DFT results

According to r2SCAN, Mg3ZnO4 [Cmmm, No. 65] (at 6 GPa) has a κl,avg (300 K) of 27.15 W/(m K) and an average lattice thermal conductivity of the isotopically pure crystal at room temperature of 28.64 W/(m K). According to MS-B86bl, ZnY2Sc [P4/mmm, No. 123] has a DOS within ~0.2 eV of EF of 1.391 states/eV per atom and an average electron speed at the Fermi level of 2.110 10⁵ m/s. At the PET-OMat-S (machine-learned potential) level, CaCu2Sn [P4/mmm, No. 123] (remark: without LO-TO splitting) shows a highest Γ-point phonon frequency of 226 cm^-1. According to r2SCAN, Al6MoWCo4 [I4/mmm, No. 139] has a total magnetic moment per atom of 0.17 μ_B/atom. According to PBEsol, BaLaSn2O6 [Fm-3m, No. 225] has a lowest q = 0 optical phonon frequency ν_opt (minus sign if imaginary) of -213.6 cm^-1. At the r2SCAN level, NbSi2C3 [I-4m2, No. 119] shows a cell volume per atom of 11.7 Å^3/atom. At the PBEsol+DMFT level, RuGe [Pm-3m, No. 221] shows a long-time d-shell moment in the paramagnet (maximum over sites) of 0.000 Bohr magnetons, an instantaneous d-shell moment (maximum over sites) of 1.444 Bohr magnetons and a quasiparticle mass enhancement 1/Z of 1.087. According to LDA, ZrTiGe2O8 [C222] (remark: doubtful: it includes the strain energy of another functional's geometry) has an E_f of -2.77 eV/atom. At the r2SCAN+SOC level, MgScAu2 [P63/mmc, No. 194] shows a DOS within ~0.2 eV of EF of 0.598 states/eV per atom. According to sX-LDA, Ge2Si [I41/amd, No. 141] (-1% biaxial strain in the (110) plane) has a calculated band gap of 0.56 eV. According to r2SCAN+rVV10, L21 MnRu2Sb has an E_f of -0.27 eV/atom. At the r2SCAN level, PtCd2 [Cmcm, No. 63] shows a crystal density of 12.87 g/cm³, an avg. NN distance rNN of 2.847 angstrom, a lattice parameter along the a axis of 8.789 angstrom, a b of 5.089 angstrom, a lattice constant c of 4.845 angstrom and a mean Cd-site bond distance (CN = 12) of 2.953 angstrom. According to r2SCAN, B3N2P [C222, No. 21] (at 3 GPa) has a longest center-to-vertex distance in the B coordination polyhedron of 1.841 angstrom and a dilatation ΔV/V of -1.083 %. At the HSE06 level, Ta4W [R-3m, No. 166] (-3% uniaxial strain along [11-20]) (remark: doubtful) shows an elastic strain energy of 10.94 meV/atom. At the HSE06 level, Ti2MnFePt4 [Cmmm] shows a DOS within ~0.4 eV of EF of 0.336 states/eV per atom, a degree of spin polarisation around EF of -14.34 %, a maximum phonon frequency at Γ (simulation cell) of 305.0 cm^-1, a largest local magnetic moment (spin contribution) of 4.317 Bohr magnetons and an enthalpy of mixing ΔH_mix from the I4/mmm end members TiFePt2 and TiMnPt2 of 3.451 meV/atom. According to r2SCAN, Zr2TiCo6Sn3 [Immm, No. 71] (remark: without LO-TO splitting) has a highest Γ-point phonon frequency of 249 cm^-1.